First-principles data

rev-vdW-DF2 gives a neutral Te-on-W antisite defect in TaWS3Te (P3m1) (24-atom simulation cell) a density of states N(E) averaged over approximately EF ± 0.4 eV of 0.512 states/eV per atom. HSE06 predicts that a SnSi2(11-20) slab (P-3m1) (H-terminated 6.2 Å slab) has a conduction band minimum below the vacuum level of 3.16 eV. PBE+D3(BJ) predicts that Bi2S2BrCl (Pmn2_1) has a mean separation ⟨d⟩ between chlorine and its 2 closest neighbors of 2.911 Å. r2SCAN predicts that SnSi3O8 (Pmmm) (remark: doubtful: it includes the strain energy of another functional's geometry) has a ΔHf of -2.50 eV/atom. PBE predicts that an AlGaAs2(110) slab (P4/mmm) (8.0 Å thick film) (remark: doubtful) has a density of states N(E) averaged over approximately EF ± 0.2 eV of 0.667 states/eV per atom. HSE06@PBE predicts that an AlGaP2(11-20) slab (P3m1) (5.8 Å thick film) has an ionisation energy of 6.18 eV. PBE gives IrCuAl4 (R-3m) a length of lattice vector a of 4.131 Å, a length of lattice vector c of 20.36 Å, a density ρ of 6.021 g/cm3, an average nearest-neighbor distance of 2.530 Å and a shortest interatomic distance d_min of 2.530 Å. PBE predicts that a sheet of Sr2PbSn3O6 has an average nearest-neighbor distance of 2.307 Å, a thickness excluding van der Waals radii of 2.279 Å, a length of lattice vector a of 5.824 Å, a cell length b of 17.45 Å, a mean separation ⟨d⟩ between lead and its 4 closest neighbors of 2.285 Å and a mean separation ⟨d⟩ between strontium and its 4 closest neighbors of 2.353 Å.